An O atom (bonded to 2 In and 2 Ga; 2.71 Å from the defect) at an O vacancy (charge 0; the missing O was bonded to 3 In and 1 Zn; nearest metals In at 1.5 Å, In at 2.0 Å, In at 2.4 Å, Zn at 2.5 Å and Zn at 3.1 Å) in amorphous InGaZnO4 was studied in r2SCAN (remark: such values missed their lab check; a learned potential made the glass), where its nuclear quadrupole coupling constant C_Q of ¹⁷O equals 2.07 MHz and its EFG asymmetry parameter η equals 0.34.